In4B2P3As3 (P3m1), at 4 GPa / r2SCAN+rVV10 / cell volume per atom: 20.9 Å3/atom
ordered NaBa₀.₅Sr₀.₅Sb (P-4m2) / PET-OMAD-S (machine-learned potential) / cell volume per atom: 38.0 Å3/atom
V5Ni (Cmmm) / LDA / cell volume per atom: 12.1 Å3/atom
RhPd (P4/mmm) / vdW-DF2 / cell volume per atom: 16.3 Å3/atom
ZrSnO₄ (zirconium tin oxide) (P-42₁m), 2:2 superlattice / r²SCAN / cell volume per atom: 12.5 Å3/atom
ordered Hf₀.₅Zr₀.₅CoAs (P-4m2) / r2SCAN+rVV10 / cell volume per atom: 16.0 Å3/atom
Ti-Ni-Pd-Ga compound Ti₂NiPdGa₂ (P-6m2), under an applied pressure of 12 GPa / GGA-PBEsol / cell volume per atom: 13.1 Å3/atom
Mg4CuGa (I422) / LDA / cell volume per atom: 18.0 Å3/atom